Simulation summary

| crystal | space group | functional | shear modulus of elasticity [GPa] | elastic modulus (E) [GPa] |
|---|---|---|---|---|
| LiAsTeO6 | P321 | r2SCAN+rVV10 | 80 | 201 |
| In3Ni | I4/mmm | DFT-r2SCAN | 35 | 90 |
| MgMoB4 | Immm | DFT-r2SCAN | 208 | 483 |
| PdO2 | Pnma | DFT-r2SCAN | 66 | 171 |